First-principles data

RhCo in I41/amd, no. 141 | DFT-PBEsol | electronic DOS in a window of about ±0.2 eV centered on the Fermi energy 1.626 states/eV per atom | Fermi-surface average of v_F 2.848 10⁵ m/s | spin polarization near E_F -4.41 % | largest single-site spin moment (m_max) 1.444 μB
HfZr3C4 in R-3m, no. 166, substitutional P on the C site (P_C) (next to 6 Zr), site fraction 1/16 | mBEEF | electronic DOS in a window of about ±0.4 eV centered on the Fermi energy 0.144 states/eV per atom
NiCuTe, (001) film, about 12 Å thick (on the ordered crystal's own axes), with Ag for the outermost Cu | hybrid DFT (HSE06) | electronic DOS in a window of about ±0.2 eV centered on the Fermi energy 0.402 states/eV per atom
wurtzite-derived Zn3MoN4, substitutional O on the N site (O_N) (site 2 of 3), site fraction 1/16 | DFT (r2SCAN) | a-axis length 6.519 Å | b-axis lattice constant 5.641 Å | lattice constant c 5.301 Å | average distance from the dopant site to its 4 nearest neighbors 2.061 Å | relative change in mean atomic volume 0.296 %
NbCu2 in P6/mmm, (10-10) surface, 11.0 Å film | hybrid DFT (HSE06) (remark: doubtful: it includes the strain energy of another functional's geometry) | surface energy per unit area 2.26 J m⁻²
Co3Si in P63/mmc, Mg substituting for Si, 1 in 6 | hybrid DFT (HSE06) | spin polarization near E_F -18.61 % | net μ_spin per cell 30.62 μB | largest single-site spin moment (m_max) 1.919 μB
Hf4ZnInN2 in P-6m2, no. 187, neutral antisite Hf on the Zn sublattice (Hf_Zn), pure-element reservoirs, 32-atom supercell | PET-OMat-S (machine-learned potential) | formation enthalpy 0.64 eV
Ga7N3As4 in R3, no. 146, neutral Ga-site vacancy (V_Ga) (site 1 of 3), pure-element reservoirs, 42-atom supercell | r²SCAN+D3(BJ)-ATM | formation enthalpy 2.98 eV
Sn3S2Se4 in P-3m1, As substituting for S, 1 in 8 | hybrid DFT (HSE06) | computed energy of the lowest unoccupied state relative to the highest occupied state 0.000 eV | net μ_spin per cell 1 μB | largest single-site spin moment (m_max) 0.273 μB
CsAcSSe in R3m | hybrid DFT (HSE06) | atomic volume 37.0 Å^3/atom
L21 NbCo2Al, neutral antisite Al on the Nb sublattice (Al_Nb), pure-element reservoirs, 32-atom supercell | DFT (r2SCAN) | formation enthalpy 0.31 eV
Zn2SiO4-V in Imma, Ga substituting for Si, 1 in 4 | hybrid DFT (HSE06) (remark: doubtful) | computed largest E_g near the Fermi energy 3.319 eV | net μ_spin per cell 0.000 μB | largest single-site spin moment (m_max) 0.178 μB [lab value: undoped Zn2SiO4 (willemite, R-3): band gap = 5.4 eV]